DFT results

compound & space group & functional & In NQCC (absolute value) [MHz] & frequency of the uppermost In NQR line [MHz] \\
\hline
PuPdIn & P6₃/mmc, no. 194 & DFT-r2SCAN & 150 & 24.9 \\